Simulation summary

With MACE-MPA-0 (machine-learned potential), we obtain for Fe$_8$Mn [I4/mmm] a volume of 11.7 Å³ per atom.